Simulation summary

According to r2SCAN meta-GGA, interstitial O in ZrSi2 (Cmcm) (most stable site, O next to 1 Si and 1 Zr) has a shortest O-Si interatomic distance of 1.63 Å, a shortest O-Zr interatomic distance of 2.11 Å and an O offset from the nearest ideal Si position of 1.28 Å.